Calculated properties

Compound	Space group	Method	Maximum squared thickness-shear coupling factor [%]	Thin-film piezo coefficient e31f (max.) [C/m²]	(e_31,f²/ε)_max [GPa]
orthorhombic GaAgS2	-	r2SCAN	2.3	0.32	1.3
ordered Sn0.25Ge0.5Si0.25	I-42d, No. 122	r2SCAN	0.0	0.04	0
InScS3	Cmc2_1, No. 36	r²SCAN+rVV10 and r²SCAN	2.1	0.33	0.8
LaCaAsTe	R3m, No. 160	r²SCAN+rVV10 and r²SCAN	0.3	0.17	0.18
CoAsS	P213	r2SCAN	0.1	0.14	0.1
NiAlS2	I212121	r²SCAN+U and HSE06	1.3	0.18	0.46
HgCuAgSiS4	I-4, No. 82	r2SCAN	8.4	0.63	3.4
Sr2BiVO6	Cmc21	r2SCAN	1.1	0.30	0.83
santite (KB5O6(OH)4·2H2O)	-	r²SCAN+rVV10 and r²SCAN	1.5	0.11	0.32
PdBiSbO6	P312, No. 149	r2SCAN	3.4	1.00	5.7
GaSeS	P1, No. 1	r²SCAN+rVV10 and r²SCAN	8.2	0.51	3.1
HfZr3O8	P1	r2SCAN	2.4	1.58	10.7
GaAuZn2Te4	I-42m, No. 121	r²SCAN+rVV10 and r²SCAN	0.0	0.07	0.05
ordered W0.75Mo0.25Te2	P-6m2, No. 187	r²SCAN+rVV10 and r²SCAN	0.0	0.06	0.02
BeCd3Se4	P-43m, No. 215	r²SCAN+rVV10 and r²SCAN	1.1	0.17	0.3
β-BiKP2Se6	-	r²SCAN+rVV10 and r²SCAN	14.7	0.71	3.0
defect chalcopyrite Ga2MnS4	-	r²SCAN and HSE06	0.9	0.20	0.5
VSnCrO6	P4_2nm, No. 102	r²SCAN+U and HSE06	1.8	1.12	4.0
GaCd2AgTe4	I-42m, No. 121	r²SCAN+rVV10 and r²SCAN	0.6	0.11	0.1
MgZnTe2	P3m1	r²SCAN+rVV10 and r²SCAN	1.9	0.22	0.63
IrSiS	P2_1, No. 4	r2SCAN	0.1	0.11	0.07
Mn2MgGe4O12	C2, No. 5	r²SCAN+U and HSE06	2.1	0.51	2.6
AlLaBa2S5	Cmc2_1, No. 36	r²SCAN+rVV10 and r²SCAN	1.0	0.23	0.57
BiGaTe	Cm	r²SCAN+rVV10 and r²SCAN	2.7	0.16	0.27